{"formula": "Sr2MnPt4Ge3", "sg": "P-4m2", "xc": "r²SCAN", "mean Bader basin volume (Sr) [Å³]": 17.6, "mean Bader basin volume (Mn) [Å³]": 13.2, "mean Bader basin volume (Pt) [Å³]": 24.8, "mean Bader basin volume (Ge) [Å³]": 16.6}
{"formula": "monoclinic Ba₂CuP₂O₈", "sg": "C2/m, No. 12", "xc": "r2SCAN+U", "mean Bader basin volume (Ba) [Å³]": 24.7, "mean Bader basin volume (Cu) [Å³]": 13.4, "mean Bader basin volume (P) [Å³]": 2.8, "mean Bader basin volume (O) [Å³]": 16.2}
{"formula": "tetragonal RhFeCaC₂", "sg": "I4̄m2, No. 119", "xc": "r²SCAN", "mean Bader basin volume (Ca) [Å³]": 13.4, "mean Bader basin volume (Fe) [Å³]": 10.3, "mean Bader basin volume (Rh) [Å³]": 14.7, "mean Bader basin volume (C) [Å³]": 13.3}
{"formula": "tetragonal Mo₂V", "sg": "I4/mmm, No. 139", "xc": "r²SCAN", "mean Bader basin volume (V) [Å³]": 10.8, "mean Bader basin volume (Mo) [Å³]": 16.7}
{"formula": "orthorhombic InNi₂Mg₆", "sg": "Immm, No. 71", "xc": "r²SCAN", "mean Bader basin volume (Mg) [Å³]": 8.2, "mean Bader basin volume (Ni) [Å³]": 37.1, "mean Bader basin volume (In) [Å³]": 47.2}
{"formula": "Sr2FeScAsO3", "sg": "P4/nmm", "xc": "r²SCAN", "mean Bader basin volume (Sr) [Å³]": 17.3, "mean Bader basin volume (Fe) [Å³]": 13.6, "mean Bader basin volume (Sc) [Å³]": 8.6, "mean Bader basin volume (As) [Å³]": 27.8, "mean Bader basin volume (O) [Å³]": 15.4}
{"formula": "trigonal CrLiRb₂Br₆", "sg": "P3̄m1, No. 164", "xc": "r2SCAN+U+rVV10", "mean Bader basin volume (Rb) [Å³]": 29.1, "mean Bader basin volume (Li) [Å³]": 3.6, "mean Bader basin volume (Cr) [Å³]": 10.1, "mean Bader basin volume (Br) [Å³]": 36.3}
{"formula": "hexagonal NiTi₂P₂", "sg": "P6₃/mmc, No. 194", "xc": "r²SCAN", "mean Bader basin volume (Ti) [Å³]": 9.7, "mean Bader basin volume (Ni) [Å³]": 11.7, "mean Bader basin volume (P) [Å³]": 19.1}
{"formula": "triclinic Ga₂Au₆Cu₃", "sg": "P1̄, No. 2", "xc": "r²SCAN", "mean Bader basin volume (Cu) [Å³]": 11.4, "mean Bader basin volume (Au) [Å³]": 18.9, "mean Bader basin volume (Ga) [Å³]": 12.5}
{"formula": "Y6MnSb2", "sg": "P-62m", "xc": "r2SCAN+rVV10", "mean Bader basin volume (Y) [Å³]": 20.7, "mean Bader basin volume (Mn) [Å³]": 40.1, "mean Bader basin volume (Sb) [Å³]": 43.3}
{"formula": "Au12In3Al", "sg": "P4/mmm", "xc": "r²SCAN", "mean Bader basin volume (Au) [Å³]": 19.4, "mean Bader basin volume (In) [Å³]": 15.5, "mean Bader basin volume (Al) [Å³]": 8.2}
{"formula": "tetragonal Cs₂GeBr₂Cl₄", "sg": "I4/mmm, No. 139", "xc": "r2SCAN+rVV10", "mean Bader basin volume (Cs) [Å³]": 35.6, "mean Bader basin volume (Ge) [Å³]": 9.6, "mean Bader basin volume (Br) [Å³]": 35.4, "mean Bader basin volume (Cl) [Å³]": 30.4}
{"formula": "monoclinic InScAc₂O₆", "sg": "P2₁/c, No. 14", "xc": "r²SCAN", "mean Bader basin volume (Sc) [Å³]": 8.1, "mean Bader basin volume (In) [Å³]": 11.2, "mean Bader basin volume (Ac) [Å³]": 21.0, "mean Bader basin volume (O) [Å³]": 13.6}
{"formula": "orthorhombic AlGaAg₂", "sg": "Pmm2, No. 25", "xc": "r²SCAN", "mean Bader basin volume (Ag) [Å³]": 18.7, "mean Bader basin volume (Ga) [Å³]": 16.4, "mean Bader basin volume (Al) [Å³]": 12.6}
{"formula": "Gd6Co2Al", "sg": "Immm", "xc": "r²SCAN", "mean Bader basin volume (Gd) [Å³]": 24.3, "mean Bader basin volume (Co) [Å³]": 24.6, "mean Bader basin volume (Al) [Å³]": 36.7}
{"formula": "tetragonal PdRuSc₄", "sg": "P4/mmm, No. 123", "xc": "r²SCAN", "mean Bader basin volume (Sc) [Å³]": 14.8, "mean Bader basin volume (Ru) [Å³]": 29.8, "mean Bader basin volume (Pd) [Å³]": 29.4}
{"formula": "orthorhombic NiFe₆Ge₆", "sg": "Immm, No. 71", "xc": "r²SCAN", "mean Bader basin volume (Fe) [Å³]": 11.1, "mean Bader basin volume (Ni) [Å³]": 13.1, "mean Bader basin volume (Ge) [Å³]": 15.8}
{"formula": "tetragonal GaCu₃", "sg": "I4/mmm, No. 139", "xc": "r²SCAN", "mean Bader basin volume (Cu) [Å³]": 11.9, "mean Bader basin volume (Ga) [Å³]": 12.8}
{"formula": "orthorhombic Ag₁₄CuGe", "sg": "Amm2, No. 38", "xc": "r²SCAN", "mean Bader basin volume (Cu) [Å³]": 13.8, "mean Bader basin volume (Ag) [Å³]": 17.1, "mean Bader basin volume (Ge) [Å³]": 17.6}
{"formula": "monoclinic C₅H₁₂N₂O₃", "sg": "P2/c, No. 13", "xc": "r2SCAN+rVV10", "mean Bader basin volume (C) [Å³]": 6.7, "mean Bader basin volume (H) [Å³]": 5.4, "mean Bader basin volume (O) [Å³]": 14.1, "mean Bader basin volume (N) [Å³]": 17.6}
{"formula": "cubic ZrYBa₂O₆", "sg": "Fm3̄m, No. 225", "xc": "r²SCAN", "mean Bader basin volume (Ba) [Å³]": 24.2, "mean Bader basin volume (Y) [Å³]": 11.8, "mean Bader basin volume (Zr) [Å³]": 9.8, "mean Bader basin volume (O) [Å³]": 15.1}
{"formula": "tetragonal AgMg₃Ca₄", "sg": "P4/mmm, No. 123", "xc": "r²SCAN", "mean Bader basin volume (Ca) [Å³]": 17.5, "mean Bader basin volume (Mg) [Å³]": 42.0, "mean Bader basin volume (Ag) [Å³]": 40.7}
{"formula": "tetragonal Pt₁₅Mn₄Nb", "sg": "P4/mmm, No. 123", "xc": "r²SCAN", "mean Bader basin volume (Nb) [Å³]": 11.3, "mean Bader basin volume (Mn) [Å³]": 9.7, "mean Bader basin volume (Pt) [Å³]": 16.8}
{"formula": "orthorhombic LaCsTeBr₂", "sg": "Cmcm, No. 63", "xc": "r2SCAN+rVV10", "mean Bader basin volume (Cs) [Å³]": 38.1, "mean Bader basin volume (La) [Å³]": 23.2, "mean Bader basin volume (Te) [Å³]": 51.1, "mean Bader basin volume (Br) [Å³]": 43.9}
{"formula": "monoclinic Sn₂Au₃Sb", "sg": "C2/c, No. 15", "xc": "r²SCAN", "mean Bader basin volume (Au) [Å³]": 26.5, "mean Bader basin volume (Sn) [Å³]": 23.3, "mean Bader basin volume (Sb) [Å³]": 25.7}
{"formula": "monoclinic Tl₃K₂Cl₅", "sg": "C2/m, No. 12", "xc": "r2SCAN+rVV10", "mean Bader basin volume (K) [Å³]": 21.7, "mean Bader basin volume (Tl) [Å³]": 32.0, "mean Bader basin volume (Cl) [Å³]": 33.9}
{"formula": "triclinic C₁₆H₁₅N₂O₃P", "sg": "P1̄, No. 2", "xc": "r2SCAN+rVV10", "mean Bader basin volume (C) [Å³]": 10.9, "mean Bader basin volume (H) [Å³]": 5.5, "mean Bader basin volume (P) [Å³]": 3.4, "mean Bader basin volume (O) [Å³]": 17.9, "mean Bader basin volume (N) [Å³]": 15.0}
{"formula": "cubic ZnCo₆La₁₂", "sg": "Im3̄, No. 204", "xc": "r²SCAN", "mean Bader basin volume (La) [Å³]": 28.5, "mean Bader basin volume (Co) [Å³]": 22.1, "mean Bader basin volume (Zn) [Å³]": 39.1}
{"formula": "Sr2RhTeO6", "sg": "C2/m", "xc": "r²SCAN", "mean Bader basin volume (Sr) [Å³]": 16.3, "mean Bader basin volume (Rh) [Å³]": 17.3, "mean Bader basin volume (Te) [Å³]": 8.9, "mean Bader basin volume (O) [Å³]": 13.2}
{"formula": "BeAl2S4", "sg": "I-42m", "xc": "r²SCAN", "mean Bader basin volume (Be) [Å³]": 2.0, "mean Bader basin volume (Al) [Å³]": 5.2, "mean Bader basin volume (S) [Å³]": 30.5}
{"formula": "Hg2SnCl6", "sg": "C2/c", "xc": "r2SCAN+rVV10", "mean Bader basin volume (Hg) [Å³]": 23.7, "mean Bader basin volume (Sn) [Å³]": 26.3, "mean Bader basin volume (Cl) [Å³]": 30.6}
{"formula": "Ba2InAlO5", "sg": "P63/mmc", "xc": "r²SCAN", "mean Bader basin volume (Ba) [Å³]": 25.3, "mean Bader basin volume (In) [Å³]": 11.0, "mean Bader basin volume (Al) [Å³]": 3.4, "mean Bader basin volume (O) [Å³]": 15.8}